{"formula": "Zn2CdTe3", "sg": "Cmc21", "case": "H_i⁰ defect, calculated in a cell of 36 atoms", "xc": "DFT (LDA)", "remark": "doubtful", "net spin magnetization integrated over the cell [μB]": 0.500, "maximum spin magnetic moment on a single atom [μB]": 0.172}
{"formula": "silver tetracyanoborate", "sg": "P-43m", "case": "Zr_Ag defect, 1 out of 4", "xc": "DFT (LDA)", "net spin magnetization integrated over the cell [μB]": 1, "maximum spin magnetic moment on a single atom [μB]": 0.483}